Calculated properties

Ru (0001) deposited on PbO (001) was studied in r²SCAN+rVV10, where its interfacial separation equals 2.59 angstrom.